DFT results

[r2SCAN] InZn2Rh4Hf (P4/mmm): small-sphere absorption in water over the 400–700 nm range = 13 μm²/μm³, small-sphere absorption in water over the 700–1350 nm range = 4.8 μm²/μm³
[r2SCAN] Ga4Ag2Ca3 (C2/m): small-sphere absorption in water over the 400–700 nm range = 20 μm²/μm³, small-sphere absorption in water over the 700–1350 nm range = 4.8 μm²/μm³
[r2SCAN] Sn2AgNi (P-3m1): small-sphere absorption in water over the 400–700 nm range = 15 μm²/μm³, small-sphere absorption in water over the 700–1350 nm range = 4.4 μm²/μm³
[r2SCAN] Pt3Li4Si (R32): small-sphere absorption in water over the 400–700 nm range = 18 μm²/μm³, small-sphere absorption in water over the 700–1350 nm range = 6.5 μm²/μm³